| Formula | Symmetry | System | Functional | min. optical phonon freq. at Γ (imag. as negative) [cm^-1] |
|---|---|---|---|---|
| PdS | P6_3/mmc, no. 194 | +2% biaxial strain in the (0001) plane | MACE-MPA-0 (machine-learned potential) | 55.45 |